Simulation summary

Compound; Theory; Remark; Result
adsorbed CHCHCHC(CH)CHC on Ru(0001); rev-vdW-DF2; this method missed its lab check; ΔEf [CH4(g)/H2(g) reference] 5.84 eV
CH3NH adsorbed on Mo(110); rev-vdW-DF2; this method missed its lab check; formation energy taking CH4(g), NH3(g) and H2(g) as reference states -0.35 eV